Within HSEsol, Ba2SrTeO6 (R-3, No. 148) is found to have a formation energy of -2.48 eV per atom.
Within r2SCAN meta-GGA, HfZr2Bi3 (Cmcm, No. 63) is found to have a formation energy of -0.41 eV per atom.
VFeAs2 (Pmc21) was studied in r2SCAN meta-GGA, where its formation energy equals -0.34 eV per atom.
Within r2SCAN meta-GGA, Pr4CuS3 (I4/mmm, No. 139) is found to have a formation energy of -1.75 eV per atom.
Within GGA-PBEsol, A15 Mo3Si (Pm-3n, No. 223) is found to have a formation energy of -0.37 eV per atom. When Mo3Si (Pm-3n) is measured, the formation enthalpy is -125.2 kJ/mol (single crystal, 298 K).
ScAg2Al (Fm-3m, No. 225) was studied in r2SCAN meta-GGA, where its formation energy equals -0.33 eV per atom.
Within r²SCAN+rVV10, MnSbSe4 (C2/m) is found to have a formation energy of -0.42 eV per atom.
Within r2SCAN meta-GGA, NaBiTi2O6 (R3, No. 146) is found to have a formation energy of -2.64 eV per atom.
Within r2SCAN meta-GGA, TiNiP2 (Pnma, No. 62) is found to have a formation energy of -0.86 eV per atom.
Within r²SCAN+rVV10, InRe4C14O14I3 (P-1, No. 2) is found to have a formation energy of -0.69 eV per atom.
Nb3N2 (C2/m) was studied in r2SCAN meta-GGA, where its formation energy equals -1.02 eV per atom.
Within r2SCAN meta-GGA, HfCuGa (P6_3mc, No. 186) is found to have a formation energy of -0.47 eV per atom.
Within r2SCAN meta-GGA, Sc4Te2Se3 (C2/m, No. 12) is found to have a formation energy of -1.72 eV per atom.
Within r²SCAN+rVV10, VS2 (P6_3/mmc, No. 194) is found to have a formation energy of -1.04 eV per atom.
Ba2Sc2O5 (Pbam, No. 55) was studied in HSE06 hybrid DFT, where its formation energy equals -3.25 eV per atom.
orthorhombic Ca2Ge was studied in r²SCANh, where its formation energy equals -0.73 eV per atom.
Gd8CoAl7O24 (P-1, No. 2) was studied in HSE06 hybrid DFT, where its formation energy equals -3.28 eV per atom.
Within r2SCAN meta-GGA, TaNb6Ga (Pm-3, No. 200) is found to have a formation energy of -0.15 eV per atom.
Ba15Cu32SnO32 (I-4m2, No. 119) was studied in HSE06 hybrid DFT, where its formation energy equals -1.37 eV per atom.
Within B3LYP, CuAu31S16 (R-3m) is found to have a formation energy of -0.28 eV per atom.
BaPt2Al (Pmmn, No. 59) was studied in r2SCAN meta-GGA, where its formation energy equals -0.99 eV per atom.
Within r2SCAN meta-GGA, MnIrSi (Pnma, No. 62) is found to have a formation energy of -0.71 eV per atom.
Within r2SCAN meta-GGA, β-Cu2HgI4 (I-42m, No. 121) is found to have a formation energy of -0.28 eV per atom.
Within r2SCAN meta-GGA, α-Zn2V2O7 (C2/c) is found to have a formation energy of -2.25 eV per atom.
Within HSEsol, Y7In8GaTe16 (R-3m, No. 166) is found to have a formation energy of -1.01 eV per atom.
Within r2SCAN meta-GGA, Ba3ZnNb2O9 (Cmmm, No. 65) is found to have a formation energy of -2.99 eV per atom.
Within HSE06 hybrid DFT, Ca4Sb2S (I-42d) is found to have a formation energy of -1.41 eV per atom.
BaIn2 (Imma, No. 74) was studied in r2SCAN meta-GGA, where its formation energy equals -0.66 eV per atom.
Cs4Fe2O5 (C2/c, No. 15) was studied in r²SCAN+U, where its formation energy equals -1.66 eV per atom.
SrPtCd (Pnma, No. 62) was studied in r²SCAN+rVV10, where its formation energy equals -0.73 eV per atom.
Within r2SCAN meta-GGA, TbNi2Al (P6_3/mmc, No. 194) is found to have a formation energy of -0.57 eV per atom.
MnV2O4 (I4_1/a, No. 88) was studied in r²SCAN+U, where its formation energy equals -2.42 eV per atom.